Relaxed structures from a DFT study of these cases:
- a Si dangling bond (backed by two O and one Si) with Sb in place of the Si near the interface of SiO2 on Si0.75Ge0.25(110) strained to Si
- a Si dangling bond (backed by two O and one Si) near the interface of SiO2 on Si0.75Ge0.25(110) strained to Si

They can include metastable forms and reference structures, such as a clean host or a free molecule. Learned potentials proposed many of the starting structures, and made any amorphous part.

A periodic cell (Ge24H5O73SbSi127), relaxed in HSE06:
230
Lattice="10.8886 0 0 0 11.5491 0 -0.1192 0.8476 31.2664" pbc="T T T"
Si 1.498 0.322 0.64
Si 7.934 2.167 0.65
Si 1.51 4.093 0.553
Si 7.965 6.082 0.645
Si 2.861 6.038 0.685
Si 1.466 7.903 0.664
Si 2.728 9.882 0.726
Si 2.902 2.203 0.786
Si 8.064 9.943 0.809
Si 6.625 0.225 0.858
Si 6.684 4.138 0.85
Si 6.709 8.037 0.854
Si -0.001 0.305 2.514
Si 9.493 2.204 2.468
Si 0.015 4.122 2.459
Si 9.492 6.024 2.474
Ge 0.011 7.952 2.578
Si 9.535 9.928 2.62
Si 4.023 6.049 2.719
Si 3.987 9.909 2.71
Si 5.345 0.25 2.789
Si 4.048 2.183 2.796
Ge 5.402 4.127 2.823
Ge 5.39 7.997 2.805
Si 1.23 0.271 4.548
Si 8.156 2.195 4.47
Si 1.28 4.163 4.489
Si 8.199 6.045 4.499
Si 6.781 0.291 4.62
Ge 2.606 2.201 4.648
Si 2.662 6.048 4.607
Si 1.294 7.944 4.617
Ge 2.638 9.904 4.647
Ge 8.181 9.905 4.603
Si 6.857 4.131 4.669
Si 6.823 7.945 4.679
Si 10.844 0.244 6.513
Ge 9.46 2.169 6.483
Ge 10.863 4.152 6.494
Si 4.077 6.043 6.503
Si 9.492 6.091 6.467
Si 5.453 0.258 6.56
Ge 4.071 2.208 6.592
Si 5.465 4.146 6.558
Si 5.428 7.972 6.573
Si 10.857 7.981 6.553
Si 4.079 9.899 6.568
Si 9.507 9.889 6.582
Ge 8.115 6.064 8.421
Ge 1.34 0.267 8.472
Si 6.785 0.265 8.487
Si 2.696 2.222 8.532
Si 8.117 2.19 8.468
Si 1.329 4.106 8.478
Si 6.767 4.101 8.494
Ge 2.711 6.051 8.471
Si 1.332 7.998 8.476
Si 6.74 8.008 8.526
Si 2.734 9.873 8.502
Si 8.138 9.898 8.495
Si 9.481 2.187 10.389
Si -0.02 4.084 10.402
Si 4.07 6.088 10.428
Ge 9.538 6.063 10.395
Si 0.011 8.022 10.428
Si 9.505 9.9 10.409
Ge 5.397 11.814 10.439
Si 10.844 11.819 10.435
Si 4.002 2.201 10.465
Ge 5.408 4.124 10.458
Si 5.423 7.988 10.479
Si 4.027 9.86 10.47
Si 8.127 2.192 12.316
Si 1.309 4.101 12.341
Ge 2.664 6.067 12.347
Si 2.663 2.186 12.388
Si 6.777 4.092 12.409
Ge 8.13 6.053 12.383
Si 1.296 8.023 12.404
Si 6.737 7.993 12.435
Si 2.697 9.9 12.414
Ge 8.157 9.898 12.384
Si 1.332 11.803 12.355
Si 6.771 11.835 12.392
Si 4.043 2.168 14.289
Ge 9.513 2.221 14.251
Si 5.41 4.067 14.316
Si 0.006 4.153 14.287
Ge 4.093 6.066 14.323
Si 9.525 6.063 14.307
Ge 0.009 11.781 14.35
Si 5.406 11.827 14.303
Si -0.034 7.981 14.356
Si 5.417 8.035 14.39
Si 4.023 9.92 14.38
Si 9.478 9.863 14.377
Si 1.462 4.093 16.134
Ge 8.05 6.046 16.183
Si 8.051 9.909 16.247
Si 6.743 11.832 16.227
Si 2.785 2.165 16.257
Ge 8.184 2.198 16.266
Si 6.709 4.088 16.255
Si 2.729 6.03 16.262
Si 1.355 11.851 16.333
Ge 1.317 7.972 16.359
Si 6.67 8.017 16.391
Si 2.713 9.928 16.371
Si 0.192 4.179 18.045
Si 9.516 5.924 18.017
Si 9.397 9.974 18.139
Si 4.124 2.178 18.209
Si 9.66 2.324 18.169
Si 5.43 4.121 18.237
Si 4.003 5.996 18.223
Si 10.632 7.968 18.21
Si 5.465 11.797 18.19
Si -0.038 11.807 18.254
Si 5.266 7.948 18.376
Si 4.001 9.992 18.374
H 3.195 2.15 19.376
O 8.651 2.769 19.396
O 8.64 5.515 19.364
O 1.05 4.296 19.454
O 3.032 6.013 19.546
O 6.471 11.715 19.493
O 6.41 4.129 19.567
O 8.562 10.091 19.571
O 0.824 11.56 19.628
O 3.141 10.347 19.738
O 6.088 7.685 19.802
Si 7.981 4.143 19.933
Si 1.896 5.284 20.433
Si 7.443 10.86 20.45
Si 1.79 10.676 20.591
Sb 10.723 7.922 20.826
O 1.19 9.281 21.083
O 0.97 6.37 21.153
Si 6.113 8.203 21.329
O 6.665 9.722 21.293
O 8.26 4.157 21.498
O 8.093 11.898 21.5
O 2.594 4.4 21.583
O 1.99 11.555 21.924
O 4.641 8.237 22.009
O 6.998 7.232 22.3
O 5.017 3.988 22.579
O 3.204 2.086 22.672
Si 3.425 3.681 22.729
Si 7.745 0.834 23.002
O 6.663 2.02 23.035
Si 8.738 4.605 22.951
O 9.186 6.17 23.025
Si 2.126 1 23.177
O 9.984 3.724 23.438
Si 8.098 7.28 23.505
O 0.765 1.742 23.65
Si 6.122 3.415 23.622
Si 4.457 8.352 23.613
O 9.1 1.26 23.742
O 8.429 8.868 23.679
O 7.062 11.171 23.784
O 7.402 4.378 23.852
O 3.218 9.289 23.99
Si 10.245 2.303 24.17
O 2.98 4.107 24.238
O 4.13 6.883 24.224
O 5.835 8.939 24.245
Si 7.242 9.722 24.421
O 2.674 11.763 24.482
O 0.792 10.047 24.846
H 0.371 9.193 24.932
Si 2.387 10.255 24.986
O 5.357 3.275 25.052
O 7.837 6.854 25.064
Si 3.908 3.818 25.543
O 10.12 2.549 25.775
Si 3.623 6.708 25.755
O 2.02 6.963 25.872
O 7.593 9.937 25.98
O 10.303 7.162 26.134
O 9.084 4.894 26.348
O 4.021 5.243 26.31
Si 8.823 6.485 26.299
H 6.659 0.719 26.485
O 3.244 2.708 26.494
O 2.877 10.012 26.515
O 4.388 7.848 26.591
Si 0.817 7.043 26.945
Si 9.475 3.448 26.956
Si 6.771 10.905 27.003
O 5.317 10.277 27.214
Si 4.084 9.271 27.295
O 8.147 2.814 27.641
O 8.151 7.048 27.651
O 1.398 1.315 27.811
Si 2.666 2.301 27.934
O 0.884 5.777 27.914
O 1.008 8.319 27.9
O 10.5 3.593 28.201
O 7.5 10.911 28.442
O 9.89 12.044 28.572
O 2.192 3.647 28.704
O 9.694 9.45 28.73
O 3.775 1.523 28.819
Si 0.808 4.468 28.827
O 7.405 4.965 28.942
O 3.865 8.876 28.852
Si 7.475 3.37 29.008
Si 7.439 6.561 29.01
Si 0.563 12.134 28.979
O 5.953 2.866 29.102
O 5.93 7.146 29.098
Si 0.366 9.198 29.074
O 1.128 10.625 29.143
Si 8.946 10.835 29.104
Si 4.811 2.087 29.92
Si 4.772 7.986 29.86
O 8.323 2.929 30.329
O 8.321 6.993 30.31
O 0.685 1.334 30.409
O 0.567 4.854 30.378
O 0.489 8.529 30.535
O 3.787 6.983 30.666
O 8.848 10.92 30.708
O 5.516 0.926 30.792
O 3.989 3.057 30.918
O 5.514 8.997 30.873
H 3.56 10.75 30.86
H 5.589 5.028 31.002
